Aluminum on the indium site in tetragonal InNi2U2 (P4/mbm) (1 of 6 replaced) was studied in DFT-PBEsol, where its ΔE_sub equals -0.30 eV.
Titanium on the yttrium site in tetragonal Ga9ScY2 (P4/mmm) (1 of 4 replaced) was studied in DFT-PBEsol (remark: doubtful), where its ΔE_sub equals 0.98 eV.
Ca substituting for Ag (site 4 of 4) in Ag4CdGe2S7 (Cc) (1 in 8) was studied in r2SCAN+rVV10 (remark: doubtful: it includes the strain energy of another functional's geometry), where its ΔE_sub equals -2.75 eV.
Calcium on the strontium site in tetragonal Al4AgPt3Sr2 (P-4m2) (1 of 8 replaced) was studied in DFT (r2SCAN), where its ΔE_sub equals -0.12 eV.
Boron on the nitrogen site in tetragonal Co2BaN2 (I4/mcm) (1 of 12 replaced) was studied in optB86b-vdW (remark: doubtful: it includes the strain energy of another functional's geometry), where its ΔE_sub equals 1.72 eV.
Within DFT-PBEsol, zirconium on the molybdenum site in beta-MoB2 (R-3m) (1 of 8 replaced) is found to have a ΔE_sub of -0.50 eV.
Lutetium on the barium site (12-fold site) in trigonal Nb2SrBa3O9 (P-3m1) (1 of 9 replaced) was studied in DFT (r2SCAN) (remark: doubtful: the cell's symmetry or starting geometry may have kept it from a lower structure), where its ΔE_sub equals 1.77 eV.
Within hybrid DFT (HSE06), aluminum on the gallium site in hexagonal GaRhMg2 (P63/mmc) (1 of 8 replaced) (remark: doubtful: it includes the strain energy of another functional's geometry) is found to have a ΔE_sub of -0.12 eV.
Within SevenNet-0 (machine-learned potential), Zn substituting for Cu (next to 1 Co, 1 Cu and 6 Sn) in CoAu2Cu3Sn6 (P3m1) (1 in 9) is found to have a ΔE_sub of -0.18 eV.
Carbon on the nitrogen site (site 3 of 6) in tetragonal TiZrN2 (P4mm) (1 of 24 replaced) was studied in DFT (r2SCAN), where its ΔE_sub equals 1.72 eV.
Within DFT (r2SCAN), silver on the copper site in trigonal Al6Cu2Ru (P-3m1) (1 of 8 replaced) is found to have a ΔE_sub of 0.50 eV.
Palladium on the copper site (site 1 of 2) in hexagonal GaInCu6 (P-6m2) (1 of 36 replaced) was studied in DFT-PBEsol, where its ΔE_sub equals -0.80 eV.